First-principles data

1. Pt_i in amorphous Si3N4, q = +1, average of the lowest-energy sites of the cells: r2SCAN (remark: a learned potential made the glass; the guest binds to a flaw of the glass in some cells) net atomic charge of Pt from Bader analysis 0.08 e, total magnetization 1 μB